First-principles data

- Cmc2_1 MoP2(010)/P4_32_12 ZnP2(001) contact: r²SCAN+rVV10 with HSE06 band edges (remark: this method failed a lab check: a barrier's change between two metals on one substrate) n-SBH 1.40 eV, p-SBH 0.73 eV
- Fm-3m ThSe(100)/P2_13 RuSi(100) contact: r²SCAN+rVV10 with HSE06 band edges (remark: this method failed a lab check: a barrier's change between two metals on one substrate) n-SBH 0.42 eV, p-SBH 0.28 eV